First-principles data

| compound | space group | theory | Ti 3d orbital occupancy per atom | centre of gravity of the occupied Ti 3d states with respect to the Fermi energy [eV] | Co 3d orbital occupancy per atom | centre of gravity of the occupied Co 3d states with respect to the Fermi energy [eV] | Si 3p orbital occupancy per atom | centre of gravity of the occupied Si 3p states with respect to the Fermi energy [eV] |
|---|---|---|---|---|---|---|---|---|
| Ti3Co2Si4 | C2/m | DFT (r2SCAN) | 3.0 | -2.23 | 8.0 | -2.44 | 3.1 | -4.17 |